formula, symmetry, functional, result
Mg2Al3VS8, R-3m, r2SCAN, mean Bader basin volume (Mg) 6.3 Å³; mean Bader basin volume (Al) 4.7 Å³; mean Bader basin volume (V) 9.9 Å³; mean Bader basin volume (S) 28.7 Å³
La2Mg16Rh, R3m, r2SCAN, mean Bader basin volume (La) 30.0 Å³; mean Bader basin volume (Mg) 14.3 Å³; mean Bader basin volume (Rh) 47.0 Å³
Sr2IrSn8, P4/mmm, r2SCAN, mean Bader basin volume (Sr) 18.5 Å³; mean Bader basin volume (Ir) 24.5 Å³; mean Bader basin volume (Sn) 28.5 Å³
MgPd2Sb, P4/mmm, r2SCAN, mean Bader basin volume (Mg) 5.7 Å³; mean Bader basin volume (Pd) 20.7 Å³; mean Bader basin volume (Sb) 21.5 Å³
Cd5TeS4, R3m, r2SCAN+rVV10, mean Bader basin volume (Cd) 21.3 Å³; mean Bader basin volume (Te) 39.8 Å³; mean Bader basin volume (S) 30.3 Å³
Sr3BrCl5, C2/m, r2SCAN+rVV10, mean Bader basin volume (Sr) 19.2 Å³; mean Bader basin volume (Br) 45.3 Å³; mean Bader basin volume (Cl) 38.9 Å³
BaAsH, P21/m, r2SCAN+rVV10, mean Bader basin volume (Ba) 29.0 Å³; mean Bader basin volume (As) 40.3 Å³; mean Bader basin volume (H) 8.4 Å³
Ca2YCu4Ge4, Immm, r2SCAN, mean Bader basin volume (Ca) 12.7 Å³; mean Bader basin volume (Y) 15.9 Å³; mean Bader basin volume (Cu) 15.5 Å³; mean Bader basin volume (Ge) 23.1 Å³
CaSn3Te4, I4/mmm, r2SCAN+rVV10, mean Bader basin volume (Ca) 15.0 Å³; mean Bader basin volume (Sn) 25.8 Å³; mean Bader basin volume (Te) 40.8 Å³
ZnIn4Ga, I422, r2SCAN, mean Bader basin volume (Zn) 17.9 Å³; mean Bader basin volume (In) 25.0 Å³; mean Bader basin volume (Ga) 20.0 Å³
C13H10O4, P-1, r2SCAN+rVV10, mean Bader basin volume (C) 9.7 Å³; mean Bader basin volume (H) 5.8 Å³; mean Bader basin volume (O) 16.4 Å³
Sc4InSnN2, P-6m2, r2SCAN, mean Bader basin volume (Sc) 10.9 Å³; mean Bader basin volume (In) 31.5 Å³; mean Bader basin volume (Sn) 30.7 Å³; mean Bader basin volume (N) 15.2 Å³
HfTi3, P63/mmc, r2SCAN, mean Bader basin volume (Hf) 25.1 Å³; mean Bader basin volume (Ti) 16.3 Å³
τ-Zr2Co21B6, -, r2SCAN, mean Bader basin volume (Zr) 11.9 Å³; mean Bader basin volume (Co) 10.6 Å³; mean Bader basin volume (B) 7.6 Å³
Zr4RhZn, P4/mmm, r2SCAN, mean Bader basin volume (Zr) 18.2 Å³; mean Bader basin volume (Rh) 23.4 Å³; mean Bader basin volume (Zn) 21.1 Å³
Ba2CeWO6, P-1, r2SCAN+U, mean Bader basin volume (Ba) 23.5 Å³; mean Bader basin volume (Ce) 17.0 Å³; mean Bader basin volume (W) 9.6 Å³; mean Bader basin volume (O) 14.1 Å³
Rb2SrCeO4, P2/m, r2SCAN, mean Bader basin volume (Rb) 24.8 Å³; mean Bader basin volume (Sr) 17.1 Å³; mean Bader basin volume (Ce) 16.6 Å³; mean Bader basin volume (O) 16.7 Å³
Ca8PdAu2, C2/m, r2SCAN, mean Bader basin volume (Ca) 19.3 Å³; mean Bader basin volume (Pd) 62.1 Å³; mean Bader basin volume (Au) 57.9 Å³
TlGeAsTe3, P21/m, r2SCAN+rVV10, mean Bader basin volume (Tl) 30.8 Å³; mean Bader basin volume (Ge) 20.8 Å³; mean Bader basin volume (As) 19.7 Å³; mean Bader basin volume (Te) 36.2 Å³
VF4, Pmna, r2SCAN+U+rVV10, mean Bader basin volume (V) 6.6 Å³; mean Bader basin volume (F) 13.5 Å³
SrAlSi, P-6m2, r2SCAN, mean Bader basin volume (Sr) 20.4 Å³; mean Bader basin volume (Al) 15.5 Å³; mean Bader basin volume (Si) 38.9 Å³
La2TiRh3As4, P-4m2, r2SCAN, mean Bader basin volume (La) 21.3 Å³; mean Bader basin volume (Ti) 11.9 Å³; mean Bader basin volume (Rh) 19.3 Å³; mean Bader basin volume (As) 19.7 Å³
Cs2AlF6, Fm-3m, r2SCAN, mean Bader basin volume (Cs) 35.2 Å³; mean Bader basin volume (Al) 2.9 Å³; mean Bader basin volume (F) 16.1 Å³
Na5LiCl6, C2/m, r2SCAN, mean Bader basin volume (Na) 9.0 Å³; mean Bader basin volume (Li) 4.0 Å³; mean Bader basin volume (Cl) 34.2 Å³
Ba6P2Br3Cl, C2/m, r2SCAN+rVV10, mean Bader basin volume (Ba) 30.2 Å³; mean Bader basin volume (P) 42.3 Å³; mean Bader basin volume (Br) 40.8 Å³; mean Bader basin volume (Cl) 33.0 Å³
Ni10Sn5P3, P-1, r2SCAN, mean Bader basin volume (Ni) 11.9 Å³; mean Bader basin volume (Sn) 19.2 Å³; mean Bader basin volume (P) 14.1 Å³
Cs3Na(O2)4, I-42m, r2SCAN, mean Bader basin volume (Cs) 36.0 Å³; mean Bader basin volume (Na) 8.9 Å³; mean Bader basin volume (O) 17.4 Å³
Ni3Cu2Si2, R-3m, r2SCAN, mean Bader basin volume (Ni) 11.1 Å³; mean Bader basin volume (Cu) 11.6 Å³; mean Bader basin volume (Si) 11.6 Å³
Sr3InN3, P63/m, r2SCAN, mean Bader basin volume (Sr) 19.5 Å³; mean Bader basin volume (In) 21.1 Å³; mean Bader basin volume (N) 21.1 Å³
ScPtAg2, I4/mmm, r2SCAN, mean Bader basin volume (Sc) 10.3 Å³; mean Bader basin volume (Pt) 22.8 Å³; mean Bader basin volume (Ag) 17.6 Å³
Ge2S5, P-1, r2SCAN+rVV10, mean Bader basin volume (Ge) 13.0 Å³; mean Bader basin volume (S) 29.2 Å³
V4WMo4, I4/mmm, r2SCAN, mean Bader basin volume (V) 11.0 Å³; mean Bader basin volume (W) 19.0 Å³; mean Bader basin volume (Mo) 16.8 Å³